Computed values

alpha-gallium mononitride, lithium–manganese complex (Li_i–Mn_Ga), charge 0, spin 5/2, about Cs symmetry, nucleus: Mn with 4 N at 1.99 to 2.15 Å and 1 Li at 2.31 Å, part of the defect and with the most spin; r2SCAN on HSE06 geometries (remark: transition-metal guests' couplings missed their lab check; the orbital term is left out, and may be large); isotropic ⁵⁵Mn hyperfine coupling a: -53.9 MHz; axial ⁵⁵Mn hyperfine coupling b (A∥ = a + 2b): -0.50 MHz
hexagonal lanthanum sesquioxide (space group P-3m1), manganese on the lanthanum site (Mn_La), charge +1, spin 3/2, about Cs symmetry, nucleus: Mn with 4 O at 1.76 to 1.83 Å, part of the defect and with the most spin; r2SCAN on HSE06 geometries (remark: transition-metal guests' couplings missed their lab check; this charge is never the stable one; the orbital term is left out, and may be large); isotropic ⁵⁵Mn hyperfine coupling a: -96.3 MHz; axial ⁵⁵Mn hyperfine coupling b (A∥ = a + 2b): -8.83 MHz